Mg2CoTa2O8 in C2/c / r2SCAN+U / gap slope with pressure: -14.8 meV/GPa / computed gap slope with log volume: 2.27 eV / computed least direct gap slope with log volume: 2.07 eV / log moment slope with log volume: -0.02 / hydrostatic bulk modulus: 153 GPa
BCuO₂ in No. 122 / DFT (r2SCAN) / gap slope with pressure: 18.8 meV/GPa / computed gap slope with log volume: -4.25 eV / computed least direct gap slope with log volume: -4.61 eV / hydrostatic bulk modulus: 226 GPa